Crystal; Symmetry; Case; Theory; Remark; Result; expt.
LaSi2NbO8; I-4m2; (1 0 0) slab, 3.5 Å thick; GGA-PBE; -; E_vac − E_VBM 6.7 eV; -
hcp osmium; -; Vac_Os[0] center, 36-atom cell, chemical potentials of the pure elements; GGA-PBE; -; defect formation energy 3.1 eV; -
Hf2Zr2N3; R3m; (11-20) slab, 6.4 Å thick; r2SCAN meta-GGA; -; electronic density of states near the Fermi level (within about 0.2 eV) 0.578 states/eV per atom; -
HfZrS2Se2; Cm; sheet, 2 layers; PBE+D3(BJ); -; E_vac − E_VBM 5.7 eV; -
ZrTi2N3; P-3m1; (10-10) surface, 5.4 Å film; GGA-PBE; -; "avg. NN distance r_NN 1.959 Å; film thickness (nucleus to nucleus) 4.180 Å; minimum interatomic distance 1.923 Å"; -
chromium trifluoride; R-3c; H_i[0] center, supercell of 32 atoms, under chromium-rich conditions; SCAN; doubtful: it includes the strain energy of another functional's geometry; defect formation energy 1.8 eV; -
M'-type yttrium tantalate; -; N_O center (4-fold site), substitution level 1/16; WC; doubtful: it includes the strain energy of another functional's geometry; substitutional energy 4.8 eV; -
ordered CuTe0.5Se0.5; P-6m2; (11-20) slab, 4.1 Å thick; GGA-PBEsol; doubtful: it includes the strain energy of another functional's geometry; E_surf 0.5 J m-2; -
TaWMo2N4; P2/m; W_Mo[0] center (site 1 of 2), 32-atom simulation cell; r2SCAN meta-GGA; -; "mean outward displacement of first-shell atoms from the defect site -0.017 Å; maximum displacement of a host atom from its unrelaxed position 0.023 Å"; -
YInN2; P4/mmm; (110) surface, 4.8 Å film; GGA-PBE; doubtful; electronic density of states near the Fermi level (within about 0.2 eV) 0.107 states/eV per atom; -
ordered PtS0.25SeTe0.75; Pm; -; rev-vdW-DF2; -; electronic density of states near the Fermi level (within about 0.4 eV) 0.506 states/eV per atom; -
HfTi2N3; C2/c; -; MACE-MPA-0 (machine-learned potential); -; formation enthalpy -1.8 eV/atom; -
MgZnTe2; P3m1; (11-20) surface, 8.9 Å film; HSE06@PBE; -; electron affinity χ 3.1 eV; -
boron nitride; -; C_N center in a sheet, substitution level 1/16; GGA-PBE; doubtful: it includes the strain energy of another functional's geometry; substitutional energy 4.1 eV; -
L1₂-ordered AgPd3; -; -; PET-MAD-S 1.6 (machine-learned potential); -; bulk modulus K 148 GPa; -
CoFe; Amm2; -; GGA-PBE; -; "cell parameter a 2.830 Å; lattice parameter b 4.017 Å; unit-cell parameter c 12.05 Å; ρ 8.350 g/cm3; avg. NN distance r_NN 2.436 Å; minimum interatomic distance 2.428 Å"; CoFe (wairauite, Pm-3m): density 8.23 g/cm³ (calculated from X-ray cell)